Crystal, System, Functional, Remark, Average length of the stretching bonds [Å]
amorphous SiO2 slab bearing 4.1 OH per square nanometer of surface, "band of the Si-O stretch of OH bonded to Si (mixed with the bend of OH bonded to Si; motion of the slab's own bonds; the higher in wavenumber of 2 such; one mode per cell) at the reacting site before the step O-SiHCl2* + H2O → O-SiHCl(OH)* + HCl (earlier: SiHCl3 binds at O-H and loses Cl as HCl), cell area 1.5 nm²", PBEsol, "one small patch, and a learned potential made the glass", 1.601